CoNbNi3Rh (R3m, no. 160)
functional: GGA-PBEsol
remark: not the ground state
formation energy: -0.23 eV/atom

SrAg4P2 (R-3m)
functional: PET-MAD-S 1.6 (machine-learned potential)
formation energy: -0.35 eV/atom